{"formula": "In1 La2 Sn1", "sg": "P4/mmm", "xc": "DFT-HSE06", "incompressibility [GPa]": 43}
{"formula": "CdMg2S3", "sg": "Cc", "xc": "DFT-r2SCAN", "V/N [Å³/atom]": 23.5}
{"formula": "InTeS", "sg": "Cmcm", "case": "at 4.5 GPa", "xc": "DFT-HSE06", "lowest optical-branch frequency at the BZ center (negative for an imaginary mode) [cm^-1]": 23.88}
{"formula": "In3 P1 Sb2", "sg": "P3m1", "xc": "DFT (LDA)", "incompressibility [GPa]": 52}
{"formula": "Be1 Cd1 Ge1 O1 S3", "sg": "P1", "xc": "r2SCAN+D3(BJ)", "mean electronic dielectric constant ε_∞": 5.184, "isotropically averaged refractive index n(λ → ∞)": 2.277}
{"formula": "Cd4 Se5 Te1 Zn2", "sg": "P3m1", "case": "0.5 GPa", "xc": "DFT-PBEsol", "V/N [Å³/atom]": 26.9}
{"formula": "C1 Li1 Ni1 Rh2", "sg": "P4/mmm", "xc": "DFT-HSE06", "lowest optical-branch frequency at the BZ center (negative for an imaginary mode) [cm^-1]": -42.09}
{"formula": "Al2 Be1 Se3 Te1", "sg": "P1", "xc": "r2SCAN+rVV10", "electron band mass [m_0]": 0.35}
{"formula": "O2 Rb1 Rh1", "sg": "R3̄m", "xc": "LAK", "theoretical electronic band gap [eV]": 1.81}
{"formula": "As1 Bi3 Se6", "sg": "R3m", "xc": "r2SCAN+D3(BJ)", "hole effective mass m_h* harmonically averaged over directions [m_0]": 0.308}
{"formula": "Li2PtO3", "sg": "C2/m", "xc": "BLYP", "mean electronic dielectric constant ε_∞": 5.298, "isotropically averaged refractive index n(λ → ∞)": 2.302}
{"formula": "Al4 As5 B1", "sg": "R3m", "xc": "DFT-HSE06", "electron band mass [m_0]": 0.14}
{"formula": "beta-cristobalite SiO2", "sg": "I-42d", "case": "+3% uniaxial strain along [100]", "xc": "mBEEF", "elastic strain energy [meV/atom]": 2.891, "uniaxial tensile stress (negative in compression) [GPa]": 2.288}
{"formula": "Ag1 In1 O8 Te2", "sg": "C2/m", "xc": "PET-MAD-S 1.6 (machine-learned potential)", "remark": "doubtful: it relaxed to a cell whose proportions differ from the given one's by over 8%", "lowest optical-branch frequency at the BZ center (negative for an imaginary mode) [cm^-1]": 57.27}
{"formula": "Cd2 S1 Te2 Zn1", "sg": "Cm", "xc": "PET-OMAD-S (machine-learned potential)", "average lattice thermal conductivity at 300 K [W/m·K]": 4.960, "κ_l,avg (300 K, no isotope scattering) [W/m·K]": 5.059}
{"formula": "HfZrRu2Bi2", "sg": "P-4m2", "xc": "DFT (LDA)", "DOS near E_F (about ±0.2 eV) [states/eV per atom]": 1.317}